Simulation summary

We ran DFT-r2SCAN on MgCoNi in #38 and found that its G is 61 GPa and its Young's modulus of elasticity is 158 GPa.